Calculated properties

compound; symmetry; case; theory; a-axis length [Å]; b-axis lattice constant [Å]; cell length c [Å]; mean distance between the dopant and its 12 nearest neighbours [Å]; change in average atomic volume [%]
Nb₂B₃; C2/c; point defect Ti_Nb (12-fold site), 1-in-20 replacement; r2SCAN; 3.304; 19.47; 3.124; 2.430; -0.373